Calculated properties

γ-CuI [F-43m], (100) surface by band alignment (HSE06, as a correction to r2SCAN+rVV10) (remark: about 0.4 eV less on a face of like energy) => VBM offset below the O₂/H₂O redox level at pH 7 (HSE06) 0.72 eV, lower of the HER and OER driving forces at pH 7 for the most stable facet (HSE06) 0.72 eV
elpasolite Cs2NaScF6(111) surface by band alignment (HSE06, as a correction to r2SCAN+rVV10) (remark: about 1.7 eV more on a face of like energy) => VBM offset below the O₂/H₂O redox level at pH 7 (HSE06) 2.73 eV